Computed values

Q: What does PBE0 give for C substituting for O paired with a F interstitial in monoclinic hafnium(IV) oxide (P21/c) (remark: C_O–F_i(+1) can rearrange into a lower defect; C_O–F_i can rearrange into a lower defect; F_i can rearrange into a lower defect)?
A: The binding energy (positive if they attract) (C_O(+2) + F_i(-1) → C_O–F_i(+1)) is 2.26 eV.